rev-vdW-DF2 run on reaction Ir(hfac)(CO)2* → Ir(CO)2* + hfac* on Ir(211) precovered with 2.2 Si per nm², 1.82 nm² cell, hfac: hexafluoroacetylacetonate (remark: this method missed its lab check on clean surfaces' barriers; the barrier may be too high, as the path starts above the reactants' lowest state; the saddle has no imaginary mode on a rigid slab; it binds differently on the clean surface) finished: difference in gas-referenced transition-state energy between the covered and clean surfaces (covered − clean) = 1.19 eV